{"compound": "monoclinic Cl12Mg5Zn", "space_group": "C2/m, #12", "method": "r²SCAN+rVV10 shifted to the HSE06 gap", "RI (λ = 589 nm, ⊥ ab plane)": 1.73, "refractive index along the b axis at 589 nm": 1.76, "refractive index along the a axis at 589 nm": 1.76}
{"compound": "monoclinic Ag2CuF6Rh", "space_group": "P2_1/c, #14", "method": "r²SCAN", "distance to the convex hull [meV per atom]": 68, "cohesive energy of the solid [eV per atom]": 3.50, "calculated density [g/cc]": 6.42}
{"compound": "monoclinic Ga2MgO4", "space_group": "Cm, #8", "measured": "Ga2MgO4 (spinel, Fd-3m): bulk modulus 192 GPa (single crystal, 298 K, calculated from measured stiffnesses)", "method": "r²SCAN", "compression modulus [GPa]": 191}
{"compound": "langbeinite-type Be3Ca2Cs2F12", "method": "r²SCAN", "average Bader volume of Cs [Å3]": 35.4, "average Bader volume of Ca [Å3]": 11.8, "average Bader volume of Be [Å3]": 1.3, "average Bader volume of F [Å3]": 16.7}
{"compound": "Na2FeOsO6", "space_group": "C2/m", "method": "r²SCAN+U", "magnitude of the spin contribution to the iron magnetic moment in the presence of SOC [μ_B]": 3.93, "magnitude of the spin contribution to the osmium magnetic moment in the presence of SOC [μ_B]": 0.34, "total spin magnetic moment with spin-orbit coupling [μB per formula unit]": 4.05}
{"compound": "hexagonal AlIrPa", "space_group": "P-62m, #189", "method": "r²SCAN", "ħω_p [eV]": 2.27, "root mean square (RMS) electron velocity on the Fermi surface [×10⁵ m/s]": 2.91, "λ × ρ0 [×10⁻¹⁶ Ω m²]": 32.0, "lowest plasma frequency ωp [eV]": 1.88, "largest principal plasma frequency [eV]": 2.90, "product of resistivity and electron mean free path along the most favourable axis [×10⁻¹⁶ Ω m²]": 19.1}
{"compound": "CrMnFeAl", "space_group": "R3m", "method": "r²SCAN", "Cr 3d partial density of states at the Fermi level per eV per Cr atom": 0.46, "Mn 3d partial density of states at the Fermi level per eV per Mn atom": 0.50, "Fe 3d partial density of states at the Fermi level per eV per Fe atom": 0.66, "Al 3p partial density of states at the Fermi level per eV per Al atom": 0.13}
{"compound": "tetragonal Mg4Pt3Rh", "space_group": "I4/mmm, #139", "method": "r²SCAN", "spectral width of the indefinite-permittivity range [eV]": 0.00, "mean interband ε″ (800–2500 nm)": 40}
{"compound": "Eu3TaAs3O", "space_group": "Pnma", "method": "r²SCAN+rVV10", "absorption cross section per particle volume (C_abs/V) for a small sphere immersed in water, 400 to 700 nm [μm²/μm³]": 10, "absorption cross section per particle volume (C_abs/V) for a small sphere immersed in water, 700 to 1350 nm [μm²/μm³]": 5.5}
{"compound": "orthorhombic AuBaGeSi2Sr", "space_group": "Fmmm, #69", "method": "r²SCAN", "imaginary part of the interband dielectric function at 3 eV": 12, "imaginary part of the interband dielectric function at 5 eV": 6.8}
{"compound": "rhombohedral Fe2Sb3", "space_group": "R-3c, #167", "method": "r²SCAN", "elastic tensor component C11 [GPa]": 115, "elastic tensor component C12 [GPa]": 39.7, "elastic tensor component C13 [GPa]": 48.8, "elastic tensor component C33 [GPa]": 117, "elastic tensor component C44 [GPa]": 63.8, "elastic tensor component C14 [GPa]": -7.2}
{"compound": "Mn3Ni2RhAs3", "space_group": "Amm2", "method": "r²SCAN", "shear modulus of elasticity [GPa]": 49.1, "Young's modulus (Y) [GPa]": 131, "Poisson coefficient": 0.33, "calculated density [g/cc]": 7.97, "inverse volume compressibility [GPa]": 129, "universal elastic anisotropy index": 0.13}
{"compound": "TlBiPo2", "space_group": "R-3m", "method": "r²SCAN+rVV10", "average Bader volume of Tl [Å3]": 32.3, "average Bader volume of Bi [Å3]": 29.5, "average Bader volume of Po [Å3]": 42.3}
{"compound": "tetragonal AgInSe4Si", "space_group": "I-4, #82", "method": "r²SCAN+rVV10", "Se 4p electron count per atom (filled states)": 4.5, "centroid of the occupied Se 4p PDOS (E_VBM = 0) [eV]": -2.46}
{"compound": "monoclinic La2O5Si", "space_group": "C2/c, #15", "method": "r²SCAN", "shear modulus of elasticity [GPa]": 44.4, "Young's modulus (Y) [GPa]": 111, "Poisson coefficient": 0.25, "calculated density [g/cc]": 5.19, "inverse volume compressibility [GPa]": 70.5, "universal elastic anisotropy index": 0.54}
{"compound": "triclinic La3O7Sb", "space_group": "P-1, #2", "method": "r²SCAN", "shear modulus of elasticity [GPa]": 64.4, "Young's modulus (Y) [GPa]": 168, "Poisson coefficient": 0.30, "calculated density [g/cc]": 6.41, "inverse volume compressibility [GPa]": 141, "universal elastic anisotropy index": 0.16}